DFT results

With B3LYP, we obtain for CaZn3O4 (space group Cm) a net magnetic moment μ of 0.0 Bohr magnetons per atom.